Computed values

RPBE on rescaled r2SCAN geometries gives the N_i–S_Cu defect pair in cubic copper [Fm-3m, cubic] (periodic simulation cell of 108 sites) (remark: not checked against measurements; only an order of magnitude, with no vibrational entropy) an equilibrium log₁₀[c_pair/(c1 c2)] in dilute solution at 100 °C (c1 and c2 for unpaired atoms, all concentrations per host atom) of 3.1 and an equilibrium log₁₀[c_pair/(c1 c2)] in dilute solution at 400 °C (c1 and c2 for unpaired atoms, all concentrations per host atom) of 2.1. RPBE on rescaled r2SCAN geometries gives the B-O pair (interstitial B and interstitial O) in Al [Fm-3m] (108-site supercell) (remark: not checked against measurements; takes r2SCAN's k-mesh correction, which is too large for this functional; only an order of magnitude, with no vibrational entropy) an equilibrium log₁₀[c_pair/(c1 c2)] in dilute solution at 100 °C (c1 and c2 for unpaired atoms, all concentrations per host atom) of 3.1 and an equilibrium log₁₀[c_pair/(c1 c2)] in dilute solution at 400 °C (c1 and c2 for unpaired atoms, all concentrations per host atom) of 2.2.